First-principles data

* cubic TiC in No. 225: r²SCAN bulk modulus (uniform strain with no internal relaxation) 262 GPa